Simulation summary

r²SCAN+rVV10 gives a single phosphorus atom on the (0001) face of magnesium a d_TS(ad–Mg), shortest, lowest-barrier hop of 2.46 Å, a z_TS − z_top(clean) for the lowest-barrier hop of 1.63 Å and an absolute value of the Hirshfeld-projected spin moment on the adatom, easiest-hop TS of 0.00 Bohr magnetons.